2×1 reconstruction of the clean Si(001) surface, reaction SiH2Cl2(g) → SiH2Cl* + Cl* (dissociative adsorption; the two halves go to the two atoms of one dimer) at whichever two nearby dimer atoms give the lowest path (bare Si and bare Si), 2.36 nm² cell by HSE06-D3(BJ)//r2SCAN+rVV10 (remark: not checked against measurements) → adsorption energy before reaction (negative if bound) -0.59 eV, reaction energy (from the separated reactants to the product) -2.48 eV, reaction energy (from the separated reactants to the product, at the best site found) -2.53 eV